DFT results

When the reaction O-H* + SiMe3(NMe2) → O-SiMe3* + HNMe2 (SiMe3(NMe2) = (dimethylamino)trimethylsilane) on TiN(111), with a full layer of O in the places of the next N, and H on one O in three (0.93 nm² cell, gas at 10 Pa) is calculated with transition-state theory on rev-vdW-DF2//r²SCAN+rVV10 (remark: this method missed its lab check on sticking probabilities; a higher saddle may lie on the way), the kB T² d ln k/dT for the reaction from the adsorbed state at 250 °C is 1.58 eV, the log10[k(250 °C)/s⁻¹] for the adsorbed precursor state reacting is -5.3, the log10 kr (reverse reaction, kr in s⁻¹) at 250 °C is -2.4 and the log10 of the reactive sticking probability at 250 °C is -13.5.
We ran transition-state theory on rev-vdW-DF2//r²SCAN+rVV10 on the reaction [C4H12NSi]* + Mo(PhEt)2 → [C4H12NSi]Mo(PhEt)* + PhEt (Mo(PhEt)2 = bis(ethylbenzene)molybdenum) at a full inhibitor layer of bis(dimethylamino)dimethylsilane (bound by SiMe2(NMe2)2 + H* → SiC4H12N* + C2H7N; 2.1 per nm²) on amorphous SiO2 with 4.1 OH/nm² (1.45 nm² cell, gas at 10 Pa) (remark: not checked against measurements; from a constrained structure, not a true saddle; one patch of a glass that a learned potential made; the slab has a lower form; with estimated vibrations) and found that its kB T² d ln k/dT for the reaction from the adsorbed state at 250 °C is 2.00 eV, its log10[k(250 °C)/s⁻¹] for the adsorbed precursor state reacting is -6.5 and its log10 of the reactive sticking probability at 250 °C is -20.6.
We ran transition-state theory on rev-vdW-DF2//r²SCAN+rVV10 on the reaction [C4H10O3P]H* + Hf(NMe2)4 → [C4H10O3P]Hf(NMe2)3* + HNMe2 (Hf(NMe2)4 = tetrakis(dimethylamido)hafnium) at a full inhibitor layer of butylphosphonic acid (bound by BuPO3H2 → PC4H10O3* + ½ H2; 5.4 per nm²), less one molecule per cell, on clean W(110) (1.48 nm² cell, gas at 10 Pa) (remark: not checked against measurements; the reference layer relaxed to a lower form; with estimated vibrations) and found that its kB T² d ln k/dT for the reaction from the adsorbed state at 250 °C is 1.50 eV, its log10[k(250 °C)/s⁻¹] for the adsorbed precursor state reacting is -5.9 and its log10 of the reactive sticking probability at 250 °C is -20.2.
When the reaction N-H* + MoF6 → N-MoF5* + HF on F/NH-terminated amorphous Si3N4 (4.3 F nm⁻², 4.3 NH nm⁻²) (1.16 nm² cell, gas at 10 Pa) is calculated with transition-state theory on optB88-vdW//r²SCAN+rVV10 (remark: r2SCAN+rVV10 missed its lab check on sticking probabilities; its edge-sharing tetrahedra may be unusually reactive; one patch of a glass that a learned potential made; the slab has a lower form; with estimated vibrations), the kB T² d ln k/dT for the reaction from the adsorbed state at 250 °C is 0.87 eV, the log10[k(250 °C)/s⁻¹] for the adsorbed precursor state reacting is 5.1, the log10 kr (reverse reaction, kr in s⁻¹) at 250 °C is 3.8 and the log10 of the reactive sticking probability at 250 °C is -9.1.
When the reaction O-H* + WCl5 → O-WCl4* + HCl at a full inhibitor layer of (dimethylamino)trimethylsilane (bound by SiMe3(NMe2) + H* → SiC3H9* + C2H7N; 2.7 per nm²) on amorphous Al2O3 with 7.2 OH/nm² (1.11 nm² cell, gas at 10 Pa) is calculated with transition-state theory on r²SCAN+rVV10 (remark: not checked against measurements; from a constrained structure, not a true saddle; one patch of a glass that a learned potential made; the slab has a lower form; with estimated vibrations), the kB T² d ln k/dT for the reaction from the adsorbed state at 400 °C is 1.40 eV, the log10 A (s⁻¹), reaction from the adsorbed state, 400 °C is 12.4, the log10[k(400 °C)/s⁻¹] for the adsorbed precursor state reacting is 2.0, the log10 kr (reverse reaction, kr in s⁻¹) at 400 °C is 8.1 and the log10 of the reactive sticking probability at 400 °C is -10.7.
When the reaction Hf(NMe2)4 → HfC8H24N4(H)* (in which the surface's O-H bond parts, with what it took from the surface in brackets; Hf(NMe2)4 = tetrakis(dimethylamido)hafnium) at a full inhibitor layer of (diethylamino)trimethylsilane (bound by SiMe3(NEt2) + H* → SiC3H9* + C4H11N; 2.5 per nm²) on amorphous HfO2 with 6.7 OH/nm² (1.19 nm² cell, gas at 10 Pa) is calculated with transition-state theory on ωB97M-V//r²SCAN+rVV10 (remark: not checked against measurements; one patch of a glass that a learned potential made; with estimated vibrations), the kB T² d ln k/dT for the reaction from the adsorbed state at 250 °C is 0.36 eV, the log10[k(250 °C)/s⁻¹] for the adsorbed precursor state reacting is 7.5 and the log10(forward TOF / s⁻¹) at 250 °C, without the back reaction is -1.1.
We ran transition-state theory on r²SCAN+rVV10 on the reaction HfCp(OMe)3 → Hf(C5H5)(OMe)2* + OMe* (HfCp(OMe)3 = (cyclopentadienyl)trimethoxohafnium) at a full inhibitor layer of acetic acid (bound by AcOH → C2H3O2* + ½ H2; 7.6 per nm²) on clean Ru(0001) (1.57 nm² cell, gas at 10 Pa) (remark: not checked against measurements; from a constrained structure, not a true saddle; the inhibitors move aside, over an unknown barrier; with estimated vibrations) and found that its kB T² d ln k/dT for the reaction from the adsorbed state at 250 °C is 4.03 eV, its log10 A (s⁻¹), reaction from the adsorbed state, 250 °C is 9.1, its log10[k(250 °C)/s⁻¹] for the adsorbed precursor state reacting is -29.7 and its log10 of the reactive sticking probability at 250 °C is -43.8.
We ran transition-state theory on r²SCAN+rVV10 on the reaction Ru(dmbd)(CO)3 → Ru(CO)3* + dmbd* (Ru(dmbd)(CO)3 = tricarbonyl(2,3-dimethylbutadiene)ruthenium) at a full inhibitor layer of ethanol (bound by EtOH → C2H5O* + ½ H2; 4.7 per nm²), less one molecule per cell, on clean Cu(111) (1.48 nm² cell, gas at 10 Pa) (remark: not checked against measurements; from a constrained structure, not a true saddle; the inhibitors move aside, over an unknown barrier; with estimated vibrations) and found that its kB T² d ln k/dT for the reaction from the adsorbed state at 250 °C is 0.35 eV, its log10 A (s⁻¹), reaction from the adsorbed state, 250 °C is 11.1, its log10[k(250 °C)/s⁻¹] for the adsorbed precursor state reacting is 7.7, its log10 kr (reverse reaction, kr in s⁻¹) at 250 °C is 5.7 and its log10(forward TOF / s⁻¹) at 250 °C, without the back reaction is -0.7.